DFT results

Calculations on a neutral H interstitial in LiLa2RuO6 in P21/c (40-atom cell) with DFT-HSE06 (remark: not the ground state; doubtful) yield a theoretical largest spacing between adjacent energy levels near the Fermi level of 1.132 eV.
With DFT-r2SCAN, we obtain for Nb$_{3}$W$_{3}$Al$_{2}$ in R32, No. 155 a formation enthalpy of -0.15 eV atom⁻¹.
Calculations on IrPdCuGa(110) in F$\bar{4}$3m, No. 216 (film thickness 10.6 Å) with BEEF-vdW (remark: doubtful: it includes the strain energy of another functional's geometry) yield a γ$_{surf}$ of 1.53 J/m².
Calculations on a $\mathrm{Ti_{Nb}}$ center in TaNbRu$_{4}$Rh$_{2}$ in P4/mmm, No. 123 (1-in-4 replacement) with optB88-vdW (remark: doubtful: it includes the strain energy of another functional's geometry) yield a ΔE$_{sub}$ of -0.33 eV.
With DFT-HSE06, we obtain for a $\mathrm{Ge_{Bi}}$ center in a sheet of SrBiSe$_{2}$F (1-in-4 replacement) a theoretical ε(lowest unoccupied) − ε(highest occupied) of 0.000 eV.
With r2SCAN+D3(BJ)-ATM, we obtain for a $\mathrm{Al_{Si}}$ center (12-fold site) in Ti$_{10}$Si$_{7}$ in P$\bar{3}$1m, No. 162 (1-in-14 replacement) a ΔE$_{sub}$ of 1.26 eV.
With DFT-PBEsol, we obtain for a neutral $\mathrm{F_{i}}$ center in AlSeO$_{4}$F in P$\bar{1}$, No. 2 (calculated in a cell of 28 atoms) a theoretical ε(lowest unoccupied) − ε(highest occupied) of 0.775 eV.
With DFT (LDA), we obtain for La2SeSTe4 in Amm2 a DOS within ~0.2 eV of E$_{F}$ of 0.168 states/eV per atom.
With DFT-r2SCAN, we obtain for TaNbCN(11$\bar{2}$0) in P3m1, No. 156 (film thickness 7.4 Å) a γ$_{surf}$ of 2.88 J/m².
With DFT-PBEsol, we obtain for a neutral $\mathrm{Va_{Ca}}$ center (site 2 of 2) in Ca$_{4}$Sn$_{3}$GeN$_{8}$ in R$\bar{3}$m, No. 166 (calculated in a cell of 32 atoms) a total spin moment per cell of 1.966 Bohr magnetons and a largest atomic spin magnetic moment of 0.178 Bohr magnetons.
Calculations on CaMnF$_{6}$(010) in C2/m, No. 12 (film thickness 14.3 Å) with DFT (LDA) yield a net magnetization of 0.38 Bohr magnetons per atom.
With DFT-r2SCAN, we obtain for Y$_{6}$PdBi$_{2}$ in P$\bar{6}$2m, No. 189 a DOS within ~0.2 eV of E$_{F}$ of 1.332 states/eV per atom.
With PBEsol+D3(BJ), we obtain for GaAlNAs(110) in Pmn2$_{1}$, No. 31 (film thickness 12.6 Å) a conduction band minimum below the vacuum level of 5.16 eV.
With PBEsol+U+SOC, we obtain for EuH$_{2}$(010) in Pnma, No. 62 (film thickness 5.4 Å) a net magnetization of 2.32 Bohr magnetons per atom.
With PBEsol+D3, we obtain for Cu$_{3}$AgCd$_{2}$Ge$_{2}$S$_{4}$Se$_{4}$ in C2, No. 5 (remark: doubtful: it includes the strain energy of another functional's geometry) a mixing energy relative to Cu$_{2}$CdGeS$_{2}$Se$_{2}$ and Ag$_{2}$CdGeS$_{2}$Se$_{2}$ in the Fmm2 structure of -0.970 meV per atom.
With DFT-HSE06, we obtain for a neutral $\mathrm{P_{Al}}$ center (next to 1 As and 3 P) in Ga$_{3}$Al$_{3}$P$_{4}$As$_{2}$ in Cm, No. 8 (calculated in a cell of 36 atoms) a theoretical largest spacing between adjacent energy levels near the Fermi level of 0.749 eV and a theoretical ε(lowest unoccupied) − ε(highest occupied) of 0.749 eV.